formula, space group, case, method, remark, ΔH_f [eV per atom]
C4 Si1 Sn1 Ta2, P3m1, 2:2 superlattice, PBE, doubtful: it includes the strain energy of another functional's geometry, 0.3